Calculated properties

Au2Zn8Ga [C2/m] by r²SCAN → E_f -0.07 eV per atom
YScPdAu [F-43m] by r²SCAN → real part of the dielectric function at 633 nm -5.5, imaginary part of the dielectric function at 633 nm 8.0
MgH2P2O6·4H2O [P-1] by r2SCAN+rVV10 → hydrogen 1s occupation number per atom 0.4, centre of gravity of the occupied H 1s states with respect to the top of the valence band -6.98 eV, phosphorus 3p occupation number per atom 1.5, centre of gravity of the occupied P 3p states with respect to the top of the valence band -5.36 eV, oxygen 2p occupation number per atom 5.1, centre of gravity of the occupied O 2p states with respect to the top of the valence band -3.31 eV
Cs6WAs4 [P63mc] by r2SCAN+rVV10 → mean atoms-in-molecules (AIM) basin volume for Cs 40.5 Å3, mean atoms-in-molecules (AIM) basin volume for W 19.6 Å3, mean atoms-in-molecules (AIM) basin volume for As 43.0 Å3
ZrPdPtZn [I-4m2] by r²SCAN → mean interband ε″ (800–2500 nm) 36
GaSi3C3N [Pm] by r2SCAN shifted to the HSE06 gap → absorption threshold for vertical transitions at α = 1 μm⁻¹ 4.63 eV, theoretical absorption edge offset above Eg 1.03 eV, absorption threshold for vertical transitions at α = 10 μm⁻¹ 5.36 eV, α_dir(589 nm) 0.00 per μm, photovoltaic efficiency limit of a 0.5 μm film from direct optical transitions 0.0 %
Rb2UCl5 [Pnma] by r2SCAN+U → rubidium 4p occupation number per atom 6.0, centre of gravity of the occupied Rb 4p states with respect to the top of the valence band -11.16 eV, uranium 6d occupation number per atom 1.6, uranium 5f occupation number per atom 3.2, centre of gravity of the occupied U 5f states with respect to the top of the valence band -0.13 eV, chlorine 3p occupation number per atom 5.5
C15H10MnO7 [C2/c] by r2SCAN+rVV10 → density of states effective mass for electrons 3.4 m₀, 300 K effective density of conduction-band states NC 1.6e+20 cm⁻³, energy difference from the first conduction band to the next with the same spin 0.19 eV, effective hole mass 24 m₀, m*_DOS,h 8.9 m₀, valence band effective density of states Nv at 300 K 6.7e+20 cm⁻³
Cs4RhO4 [I4/m] by r2SCAN+rVV10 shifted to the HSE06 gap → theoretical absorption edge offset above Eg 0.43 eV, absorption threshold for vertical transitions at α = 10 μm⁻¹ 3.11 eV, α_dir(589 nm) 0.00 per μm, photovoltaic efficiency limit of a 0.5 μm film from direct optical transitions 3.4 %
BaAu2 [P6/mmm] by r²SCAN → intraband plasma frequency 4.17 eV, √⟨v_F²⟩ 8.50 ×10⁵ m/s, ρ0λ product 24.8 ×10⁻¹⁶ Ω m², minimum unscreened plasma frequency 3.17 eV, largest principal value of ωp 4.59 eV, ρ0λ along the best axis 21.1 ×10⁻¹⁶ Ω m²
C14H10N2Se [C2/c] by r2SCAN+rVV10 → conduction-band effective mass at 6° from the c axis 4.3 m₀, electron mass in a direction 6° away from the perpendicular to the b–c plane 17 m₀, electron effective mass me* along the b direction 30 m₀
Zr2TiNi3PdAs4 [Pm] by r²SCAN → product of resistivity and electron mean free path along the least favourable axis 246 ×10⁻¹⁶ Ω m²
Co3(BO3)2 kotoite by r2SCAN+U → bandgap pressure coefficient αP -13.0 meV/GPa, theoretical volume deformation potential of the band gap aV 1.98 eV, logarithmic derivative of the magnetic moment with respect to volume 0.08, hydrostatic bulk modulus 153 GPa
Pd5Al2Ge [Pbam] by r²SCAN → E_f -0.70 eV per atom
Ni3Cu3In2 [Pmmm] by r²SCAN → interband ε2 at 3 eV 11, interband ε2 at 5 eV 8.8
AcCuZr2N4 [Cmcm] by r2SCAN shifted to the HSE06 gap → long-wavelength index of refraction 3.21, electronic contribution to the dielectric constant 10.3, refractive index at a wavelength of 589 nm 3.14, Δn(λ → ∞) 0.093, birefringence at 589 nm 0.279, absorption threshold for vertical transitions at α = 1 μm⁻¹ 0.91 eV